Simulation summary

crystal & system & functional & kinetic energy of the TiCl2 along the normal (at 376.16 fs) [eV] \\
\hline
initially clean TiN(100) in which N is replaced by 3 Cl, 2.8 per square nanometre & recoil ejection of TiCl2 from the surface, kick along the outward normal to the group TiCl2 as a whole with ligands that it shared with its neighbours, which has 3 Ti-N and 5 Cl-Ti bonds to the surface and whose Ti lies 2.69 Å below the highest atom, 0.71 nm² cell at 0 K, one trajectory after a recoil of 11.29 eV & r2SCAN molecular dynamics & 0.45 \\